Simulation summary

Calculations on the elementary step Co(CH₃C(O)CC(CH₃)O)(acac)_ad → Co(acac)_ad + CH₃C(O)CC(CH₃)O_ad on the Co/Si-terminated (110) face of CoSi₂ (acac: acetylacetonate) with rev-vdW-DF2 (remark: the barrier may be too low, as DFT didn't follow the whole path; the barrier may be far too high, as the path may not begin at the reactant's lowest pose) yield a cobalt-carbon distance in the activated complex (bond being broken) of 2.62 Å, an imaginary frequency of the transition state (magnitude, rigid slab) of 25 cm^-1, a net Bader charge on the adsorbate in the activated complex of -2.99 e and a zero-point vibrational energy correction to the forward reaction barrier of -0.02 eV.